Simulation summary

[rev-vdW-DF2] I_ad on acac/Ir(111) with an acac areal density of 3.1 nm⁻², 1.61 nm² cell, acac: acetylacetonate (remark: the layer has a lower arrangement that the search missed; the search may have missed a lower arrangement of the layer): shortest bond from adsorbate I to surface Ir = 2.73 Å